Compound, Symmetry, Functional, Result
SrMg2SnSi, "I4mm, No. 107", r2SCAN, elastic constant (C11) 98.2 GPa; elastic constant (C12) 14.9 GPa; elastic constant (C13) 28.0 GPa; elastic constant (C33) 95.9 GPa; elastic constant (C44) 29.4 GPa; elastic constant (C66) 24.8 GPa
La5BiAs4, R-3m, r2SCAN+rVV10, nearest neighbours (La–As) 3.09 Å; nearest neighbours (La–Bi) 3.27 Å